{"compound": "tungsten impurity at a Σ13 (431)/[1̄11] symmetric tilt grain boundary in face-centered cubic copper", "system": "areal solute density 1.02 atoms/nm²", "method": "r2SCAN", "remark": "this method missed its lab check", "segregation energy at the most favorable segregation site, referenced to the lowest-energy bulk Cu site (negative means segregation is favorable) [eV]": -0.47}